Simulation summary

compound & space group & theory & remark & ΔE_mix vs. Fm-3m LaCrF6 and Fm-3m LaCrCl6 [meV per atom] \\
\hline
tetragonal Cl5 Cr1 F1 La1 & I4mm, #107 & r²SCAN+rVV10 & doubtful: the cell and its end members may not have kept one structure & 3.106 \\
orthorhombic Cl3 Cr1 F3 La1 & Fmm2, #42 & HSE06 & doubtful: the cell and its end members may not have kept one structure & 4.079 \\